First-principles data

- uncovered (111) face of copper, surface Cu atom (bonded to 9 Cu, and to Cl of the adsorbate; level with the adsorbate-free surface's top heavy atom; one of 7 alike) beside the adsorbed product of the step MoCl5 → MoCl4* + Cl*, coverage 1.14 per nm²: r²SCAN ΔSCF on r²SCAN+rVV10 geometries (remark: its lab check passed, but had no case like this; the product may have lower forms) core-level Cu 2p3/2 binding energy (from the Fermi level, calibrated to one measured line) 932.63 eV, core-level Cu 2p3/2 binding-energy shift (relative to the substrate's own line) -0.17 eV, initial-state part of the Cu 2p3/2 shift (relative to the substrate's own line) -0.36 eV, final-state (screening) part of the Cu 2p3/2 shift (relative to the substrate's own line) 0.19 eV